gaseous P(OEt)2⁻, singlet, anion of: diethoxophosphorus
functional: ωB97X-D3(BJ)
minimum center–ligand bond length r(P–O): 1.718 angstrom
longest P(center)–O(ligand) distance: 1.724 angstrom
angle between two P–O bonds: 100 degrees